First-principles data

YAgAl in P-62m by r²SCAN => magnetic moment per atom 0.00 μB/atom
CoSc2Sb4 in No. 115 by PBE => magnetic moment per atom 0.04 μB/atom
ReLiN2 in No. 194 by r²SCAN => magnetic moment per atom 0.00 μB/atom
NaIO3 in No. 62 by PBE => magnetic moment per atom 0.00 μB/atom
TcSr2CsO6 in No. 82 by r²SCAN => magnetic moment per atom 0.00 μB/atom
TlKF4 in No. 123 by r²SCAN => magnetic moment per atom 0.00 μB/atom
grattarolaite (Fe3O3(PO4)) in R3m by PBE => magnetic moment per atom 0.00 μB/atom
PbLiNaO3 in No. 15 by r²SCAN => magnetic moment per atom 0.00 μB/atom
Ba3PoO6 in No. 14 by r²SCANh => magnetic moment per atom 0.00 μB/atom
FeBe2O3 in No. 8 by r²SCAN => magnetic moment per atom 0.00 μB/atom
CdSrO2 in No. 47 by HSE06 => magnetic moment per atom 0.00 μB/atom
Eu2PF2 in No. 164 by PBE => magnetic moment per atom 2.60 μB/atom